Computed values

Mg2KCs2F7 [I4/mmm] by r²SCAN with spin–orbit coupling -> spin-orbit-induced spin splitting in the valence band 0.00 meV, linear-in-k valence-band spin-splitting parameter 0.00 eV Å, conduction-electron spin splitting 0.00 meV, conduction-band spin-splitting coefficient α 0.00 eV Å
C26H36N4O8Zn [P-1] by r²SCAN with spin–orbit coupling -> spin-orbit-induced spin splitting in the valence band 0.00 meV, linear-in-k valence-band spin-splitting parameter 0.00 eV Å, conduction-electron spin splitting 0.00 meV, conduction-band spin-splitting coefficient α 0.00 eV Å
Pb3Na2Cl8 [C2/m] by r²SCAN with spin–orbit coupling -> spin-orbit-induced spin splitting in the valence band 0.00 meV, linear-in-k valence-band spin-splitting parameter 0.00 eV Å, conduction-electron spin splitting 0.00 meV, conduction-band spin-splitting coefficient α 0.00 eV Å
AuSrO2 [C2/m] by r²SCAN with spin–orbit coupling -> spin-orbit-induced spin splitting in the valence band 0.00 meV, linear-in-k valence-band spin-splitting parameter 0.00 eV Å, conduction-electron spin splitting 0.00 meV, conduction-band spin-splitting coefficient α 0.00 eV Å
TlAgO5Se [C2/c] by r²SCAN with spin–orbit coupling -> spin-orbit-induced spin splitting in the valence band 0.00 meV, linear-in-k valence-band spin-splitting parameter 0.00 eV Å, conduction-electron spin splitting 0.00 meV, conduction-band spin-splitting coefficient α 0.00 eV Å
SnScAuSe3 [Pnma] by r²SCAN with spin–orbit coupling -> spin-orbit-induced spin splitting in the valence band 0.00 meV, linear-in-k valence-band spin-splitting parameter 0.00 eV Å, conduction-electron spin splitting 0.00 meV, conduction-band spin-splitting coefficient α 0.00 eV Å
Sr2BaGe3S9 [P-1] by r²SCAN with spin–orbit coupling -> spin-orbit-induced spin splitting in the valence band 0.00 meV, linear-in-k valence-band spin-splitting parameter 0.00 eV Å, conduction-electron spin splitting 0.00 meV, conduction-band spin-splitting coefficient α 0.00 eV Å
2H-silicon carbide by r²SCAN with spin–orbit coupling -> spin-orbit-induced spin splitting in the valence band 0.00 meV, conduction-electron spin splitting 0.00 meV
ScRaAtO6 [P312] by r²SCAN with spin–orbit coupling -> spin-orbit-induced spin splitting in the valence band 12 meV, linear-in-k valence-band spin-splitting parameter 0.15 eV Å, conduction-electron spin splitting 0.00 meV
Ir2S2BrCl [Pmm2] by r²SCAN with spin–orbit coupling -> spin-orbit-induced spin splitting in the valence band 0.00 meV, linear-in-k valence-band spin-splitting parameter 0.25 eV Å, conduction-electron spin splitting 11 meV
SrBe2(PO4)2 [P21/c] by r²SCAN with spin–orbit coupling -> spin-orbit-induced spin splitting in the valence band 0.00 meV, linear-in-k valence-band spin-splitting parameter 0.00 eV Å, conduction-electron spin splitting 0.00 meV, conduction-band spin-splitting coefficient α 0.00 eV Å
C22H32CdN12O10 [P-1] by r²SCAN with spin–orbit coupling -> spin-orbit-induced spin splitting in the valence band 0.00 meV, linear-in-k valence-band spin-splitting parameter 0.00 eV Å, conduction-electron spin splitting 0.00 meV, conduction-band spin-splitting coefficient α 0.00 eV Å